crystal & system & theory & remark & ¹³⁹La isotropic hyperfine coupling constant [MHz] & lanthanum-139 axial hyperfine parameter b (with A∥ = a + 2b) [MHz] \\
\hline
A-La$_2$O$_3$ & nitrogen replacing oxygen paired with germanium replacing lanthanum (N$_{\mathrm{O}}$–Ge$_{\mathrm{La}}$), charge +3, spin 1/2, on the O site with 4 La at a mean 2.39 Å, about C1 symmetry, nucleus: La with 7 O at 2.32 to 2.85 Å and 1 N at 2.86 Å, 2.86 Å from the atom with the most spin & PBEsol on HSE06 geometries & the isotropic part lacks core polarization & -11.4 & 2.90 \\